Computed values

At the PET-OMat-S (machine-learned potential) level, NiAuCd2 [R3m] shows an isotropic shear modulus μ (Hill approximation) of 18.47 GPa, a Hill-averaged Young's modulus of 51.59 GPa, an elastic stiffness c11 of 97.36 GPa, an elastic stiffness c12 of 67.98 GPa, an elastic stiffness c13 of 69.01 GPa and an elastic stiffness c33 of 158.6 GPa. According to PBEsol, Al2Ru [I4/mmm] has an isotropic shear modulus μ (Hill approximation) of 127.1 GPa, a Hill-averaged Young's modulus of 308.2 GPa, an elastic stiffness c11 of 306.3 GPa, an elastic stiffness c12 of 120.7 GPa, an elastic stiffness c13 of 118.1 GPa and an elastic stiffness c33 of 284.9 GPa. At the MACE-MPA-0 (machine-learned potential) level, Cu2CdBaO4 [Cmmm] shows an isotropic shear modulus μ (Hill approximation) of 32.78 GPa, a Hill-averaged Young's modulus of 83.90 GPa, a highest Γ-point phonon frequency of the simulation cell of 574.5 cm⁻¹, a ν_VRH of 0.280, a speed of sound (longitudinal, polycrystalline) of 4.442 km s⁻¹ and a polycrystalline transverse sound velocity of 2.456 km s⁻¹. At the r2SCAN level, α-cristobalite GeO2 [P41212] shows an isotropic shear modulus μ (Hill approximation) of 23.20 GPa, a Hill-averaged Young's modulus of 47.49 GPa, an elastic stiffness c11 of 41.71 GPa, an elastic stiffness c12 of 1.00 GPa, an elastic stiffness c13 of 6.88 GPa and an elastic stiffness c33 of 36.57 GPa. When GeO2 (amorphous) is measured, the Young's modulus is 43.1 GPa. When GeO2 (amorphous, vitreous) is measured, the shear modulus is 18.1 GPa (298 K). According to r2SCAN, Pd5FeRu2 [I4/mmm] (remark: not the ground state; doubtful) has an isotropic shear modulus μ (Hill approximation) of 82.02 GPa, a Hill-averaged Young's modulus of 209.6 GPa, an elastic stiffness c11 of 220.1 GPa, an elastic stiffness c12 of 137.6 GPa, an elastic stiffness c13 of 116.3 GPa and an elastic stiffness c33 of 233.7 GPa. At the SevenNet-0 (machine-learned potential) level, MgSbO3 [R-3] shows an isotropic shear modulus μ (Hill approximation) of 61.48 GPa, a Hill-averaged Young's modulus of 160.1 GPa, an elastic stiffness c11 of 226.2 GPa, an elastic stiffness c12 of 101.4 GPa, an elastic stiffness c13 of 87.05 GPa and an elastic stiffness c33 of 210.5 GPa. According to MACE-MPA-0 (machine-learned potential), ZnIn5 [Cmmm] (remark: doubtful: it relaxed to a cell whose proportions differ from the given one's by over 8%) has an isotropic shear modulus μ (Hill approximation) of 3.71 GPa, a Hill-averaged Young's modulus of 10.75 GPa, a ν_VRH of 0.449, a speed of sound (longitudinal, polycrystalline) of 2.393 km s⁻¹, a polycrystalline transverse sound velocity of 0.729 km s⁻¹ and a Debye characteristic temperature from elastic data of 84.17 K. According to PET-MAD-S 1.6 (machine-learned potential), CdHg3SSeTe2 [Cm] has an isotropic shear modulus μ (Hill approximation) of 12.63 GPa, a Hill-averaged Young's modulus of 34.59 GPa, a ν_VRH of 0.369, a speed of sound (longitudinal, polycrystalline) of 2.922 km s⁻¹, a polycrystalline transverse sound velocity of 1.331 km s⁻¹ and a Debye characteristic temperature from elastic data of 141.5 K. At the PBEsol level, Cd5MgS4TeSe [Cm] shows an isotropic shear modulus μ (Hill approximation) of 15.74 GPa, a Hill-averaged Young's modulus of 43.05 GPa, a highest Γ-point phonon frequency of the simulation cell of 324.6 cm⁻¹, a formation energy referenced to the Cm phases of MgCd5S4Te2 and MgCd5S4Se2 of 4.200 meV atom⁻¹, a ν_VRH of 0.367 and a speed of sound (longitudinal, polycrystalline) of 3.941 km s⁻¹. According to r2SCAN, Al2RuHf [F-43m] has an isotropic shear modulus μ (Hill approximation) of 41.70 GPa, a Hill-averaged Young's modulus of 115.6 GPa, an elastic stiffness c11 of 177.5 GPa, an elastic stiffness c12 of 164.0 GPa and an elastic stiffness c44 of 108.9 GPa. According to r2SCAN+D3(BJ), AlSbSe3 [C2/m] has an isotropic shear modulus μ (Hill approximation) of 9.94 GPa, a Hill-averaged Young's modulus of 25.82 GPa and a ν_VRH of 0.299. At the PBEsol level, LiNaS [P4/nmm] shows an isotropic shear modulus μ (Hill approximation) of 25.07 GPa, a Hill-averaged Young's modulus of 61.47 GPa, an elastic stiffness c11 of 79.38 GPa, an elastic stiffness c12 of 7.61 GPa and an elastic stiffness c13 of 24.23 GPa. According to PET-OMat-S (machine-learned potential), Au10CoNi [I4/mmm] (remark: not the ground state) has an isotropic shear modulus μ (Hill approximation) of 14.39 GPa, a Hill-averaged Young's modulus of 41.72 GPa, an elastic stiffness c11 of 158.5 GPa, an elastic stiffness c12 of 117.2 GPa, an elastic stiffness c13 of 133.1 GPa and an elastic stiffness c33 of 144.7 GPa. According to rVV10, H2InI2Br3 [P1] has an isotropic shear modulus μ (Hill approximation) of 4.71 GPa, a Hill-averaged Young's modulus of 12.08 GPa, a highest Γ-point phonon frequency of the simulation cell of 1977 cm⁻¹, a formation energy referenced to the P1 phases of H2InI5 and H2InBr5 of 10.98 meV atom⁻¹ and a ν_VRH of 0.282. At the Stillinger-Weber (force field) level, Cd4HgSSe4 [R3m] shows an isotropic shear modulus μ (Hill approximation) of 29.89 GPa, a Hill-averaged Young's modulus of 75.85 GPa, an elastic stiffness c11 of 97.53 GPa, an elastic stiffness c12 of 34.63 GPa, an elastic stiffness c13 of 31.61 GPa and an elastic stiffness c33 of 100.9 GPa. According to PBEsol, Sn2ZnNiO6 [R3] has an isotropic shear modulus μ (Hill approximation) of 63.93 GPa, a Hill-averaged Young's modulus of 170.7 GPa, an elastic stiffness c11 of 300.0 GPa, an elastic stiffness c12 of 154.4 GPa, an elastic stiffness c13 of 112.5 GPa and an elastic stiffness c33 of 222.3 GPa.